Calculated properties

Mg4ZrTiFe2Rh8 (I4/mmm) by DFT-r2SCAN => highest spin moment of any atom 3.424 μ_B